{"formula": "Al₂SrSb₂", "sg": "R3̄m, #166", "case": "electrons as charge carriers", "xc": "r2SCAN + spin-orbit coupling", "remark": "The undoped crystal's own electrons and holes change the coefficient by 10 μV/K or more up to 10¹⁹ per cm³ at 300 K, up to 10¹⁹ at 600 K and up to 10²⁰ at 900 K, and the second set's often at heavier doping and lower temperature too. Those values hang on the gap, and on giving electrons and holes the same relaxation time. r2SCAN usually makes a gap too narrow. HSE06 gives these bands a gap of 0.29 eV", "absolute Seebeck coefficient S(T = 300 K) at doping level N = 1e+18 cm⁻³ [uV/K]": -150, "absolute Seebeck coefficient S(T = 300 K) at doping level N = 1e+19 cm⁻³ [uV/K]": -294, "absolute Seebeck coefficient S(T = 300 K) at doping level N = 1e+20 cm⁻³ [uV/K]": -130, "absolute Seebeck coefficient S(T = 300 K) at doping level N = 1e+21 cm⁻³ [uV/K]": -30}
{"formula": "chalcopyrite BeGeP₂", "case": "holes", "xc": "r2SCAN + spin-orbit coupling", "remark": "The undoped crystal's own electrons and holes change the coefficient by 10 μV/K or more up to 10¹⁸ per cm³ at 900 K, and the second set's often at heavier doping and lower temperature too. Those values hang on the gap, and on giving electrons and holes the same relaxation time. r2SCAN usually makes a gap too narrow. HSE06 gives these bands a gap of 1.58 eV", "peak τ-scaled power factor σS²/τ at 300 K [×10¹⁰ W/(m K² s)]": 14, "peak τ-scaled power factor σS²/τ at 600 K [×10¹⁰ W/(m K² s)]": 43, "peak τ-scaled power factor σS²/τ at 900 K [×10¹⁰ W/(m K² s)]": 75}
{"formula": "Cs₂CeCl₆ (dicesium cerium hexachloride)", "sg": "P3̄m1, #164", "xc": "r2SCAN+rVV10", "percent a-axis strain at 1% volumetric strain": 0.30, "percent c-axis strain at 1% volumetric strain": 0.39}
{"formula": "MnZnTe₂", "sg": "R3m, #160", "case": "absolute temperature 300 K", "xc": "r2SCAN+rVV10", "phonon thermal conductivity in the a direction inside one 100 nm grain [W m-1 K-1]": 4.1, "lattice thermal conductivity κL of an individual 100 nm crystallite along the b axis [W m-1 K-1]": 4.1, "c-axis lattice thermal conductivity of a single 100 nm grain [W m-1 K-1]": 3.5}
{"formula": "Ca2MnAlSe5", "sg": "Cmc21", "case": "at 300 K", "xc": "r2SCAN", "κ-weighted median phonon group velocity for transport along the least conductive direction [km s⁻¹]": 1.2, "κ-weighted median phonon lifetime for transport along the least conductive direction [ps]": 3.7}
{"formula": "Dy₂BaS₄", "sg": "Pnma, #62", "case": "absolute temperature 300 K", "xc": "r2SCAN+rVV10", "lattice thermal conductivity κL in the a direction [W m-1 K-1]": 2.6, "b-axis lattice thermal conductivity [W m-1 K-1]": 5.5, "phonon thermal conductivity parallel to c [W m-1 K-1]": 2.8}
{"formula": "α-P3N5", "sg": "C2/c", "xc": "r2SCAN", "lattice vibrational free energy at 50 K [meV atom⁻¹]": 119, "lattice vibrational free energy at 100 K [meV atom⁻¹]": 118, "lattice vibrational free energy at 200 K [meV atom⁻¹]": 114, "lattice vibrational free energy at 298 K [meV atom⁻¹]": 105, "lattice vibrational free energy at 600 K [meV atom⁻¹]": 51, "lattice vibrational free energy at 1000 K [meV atom⁻¹]": -68}
{"formula": "SnCa₃F₂", "sg": "Cmcm, #63", "case": "electrons as charge carriers", "xc": "r2SCAN + spin-orbit coupling", "remark": "The undoped crystal's own electrons and holes change the coefficient by 10 μV/K or more up to 10¹⁸ per cm³ at 900 K, and the second set's often at heavier doping and lower temperature too. Those values hang on the gap, and on giving electrons and holes the same relaxation time. r2SCAN usually makes a gap too narrow. HSE06 gives these bands a gap of 1.39 eV", "maximum power factor per unit relaxation time (PF/τ) for Seebeck magnitudes ≥ 100 μV/K at 300 K [×10¹⁰ W/(m K² s)]": 15}
{"formula": "chalcopyrite cadmium silicon diarsenide", "sg": "I4̄2d, #122", "xc": "r2SCAN", "one-dimensional √⟨u²⟩ for Si at 0 K [pm]": 4.9, "one-dimensional √⟨u²⟩ for Si at 300 K [pm]": 8.9, "one-dimensional √⟨u²⟩ for As at 0 K [pm]": 4.2, "one-dimensional √⟨u²⟩ for As at 300 K [pm]": 9.5, "one-dimensional √⟨u²⟩ for Cd at 0 K [pm]": 4.5, "one-dimensional √⟨u²⟩ for Cd at 300 K [pm]": 12.2}
{"formula": "Y2CuB4O10", "sg": "P21/c", "case": "at 600 K", "xc": "r2SCAN", "phonon thermal conductivity in the a direction inside one 100 nm grain [W m-1 K-1]": 3.1, "lattice thermal conductivity κL of an individual 100 nm crystallite along the b axis [W m-1 K-1]": 3.3, "c-axis lattice thermal conductivity of a single 100 nm grain [W m-1 K-1]": 4.9}
{"formula": "GaCr3VTe8", "sg": "R3m", "xc": "r2SCAN+rVV10", "E_form [eV atom⁻¹]": -0.44}
{"formula": "α-MoSi2", "sg": "I4/mmm", "case": "electrons", "xc": "HSE06 + spin-orbit coupling", "absolute Seebeck coefficient S(T = 900 K) at doping level N = 1e+18 cm⁻³ [uV/K]": 5, "absolute Seebeck coefficient S(T = 900 K) at doping level N = 1e+19 cm⁻³ [uV/K]": 5, "absolute Seebeck coefficient S(T = 900 K) at doping level N = 1e+20 cm⁻³ [uV/K]": 5, "absolute Seebeck coefficient S(T = 900 K) at doping level N = 1e+21 cm⁻³ [uV/K]": -9}